[LAK on r²SCAN geometries] low-density a-InGaZnO4 (ρ = 5.53 g/cm³), O atom (neighbours Zn at 2.03 Å (which has 4 O), In at 2.12 Å (5 O), Zn at 2.15 Å (5 O), In at 2.16 Å (6 O); 4.91 Å from the defect) at an O vacancy (charge +1; the missing O was bonded to 1 Ga and 2 Zn; nearest metals Ga at 1.8 Å, Zn at 1.9 Å, Zn at 2.2 Å, Zn at 3.2 Å and Zn at 3.5 Å) (remark: a learned potential made the glass; this form is never the stable one in HSE06): net s spin on the atom (in its PAW sphere) = 0.008 electrons, net p spin on the atom (in its PAW sphere) = 0.083 electrons